DFT results

α-AlF3(11-20), ligand transfer F* + AlCl(CH3)2 → CH3* + AlFCl(CH3), which hands CH3 to a top Al atom (originally bonded to 5 F), 1.39 nm² cell; r2SCAN+rVV10 (remark: not checked against measurements); energy of the most strongly bound state found relative to the separated reactants: -3.19 eV; E(separated products) − E(most strongly bound state found): 3.06 eV